Task: estimate the harmonic transition-state theory on r²SCAN+rVV10//rev-vdW-DF2 result for Ir(CH₂CHCH₂)₂(CH₂CHCH)* → Ir(CH₂CHCH₂)₂* + CH₂CHCH* on Al/Ir-terminated IrAl(110) (remark: the same calculation in rev-vdW-DF2 missed its lab check on barriers; a bond is so stretched that an adsorbate may be little more than its pieces).
Answer: log₁₀(k_−1/s⁻¹), reverse step, per site with θ = 1 for each reacting adsorbate, T = 300 °C 7.0